When Co migration by the interstitial mechanism in 4H-SiC (P63mc) (path: the lowest for long-range travel within one plane, charge 0) is calculated with PBEsol (remark: the supercell may bias an open shell's anisotropy; not checked against measurements), the ∂Em/∂ε_biax in the (001) plane, tensile strain positive is -172 meV/%, the minimum strain derivative of the migration barrier over orientations, uniaxial stress along [100] (tensile strain positive) is -117 meV/% and the max. dE_m/dε over orientations (uniaxial stress ∥ [100], tensile ε > 0) is -4 meV/%.